First-principles data

m-HfO₂, Lu_Hf–V_O, charge 0, spin 1/2, on the O site with 3 Hf at a mean 2.08 Å, about C1 symmetry, nucleus: Lu with 6 O at 2.13 to 2.27 Å, part of the defect, 4.05 Å from the atom with the most spin
functional: HSE
remark: the isotropic part lacks core polarization
Fermi contact hyperfine coupling of ¹⁷⁵Lu: 288 MHz
anisotropic ¹⁷⁵Lu hyperfine constant b (A∥ = a + 2b): 23.9 MHz